DFT results

compound  symmetry  system  functional  result
Sr2Au  Pnnm  +1.2% biaxial strain in the (010) plane  DFT-LDA  theoretical bandgap 0.0 eV
CuHgAl4  P4/mmm  -  DFT (PBEsol)  theoretical bandgap 0.0 eV
cubic In2Cu  Fm-3m  -  LDA (VWN)  electronic DOS in a window of about ±0.2 eV centered on the Fermi energy 0.345 states/eV per atom; mean Fermi velocity ⟨vF⟩ 12.60 10⁵ m/s
trigonal IrNaSe2  P-3m1  -  r2SCAN meta-GGA  mean atomic volume 21 Å³/atom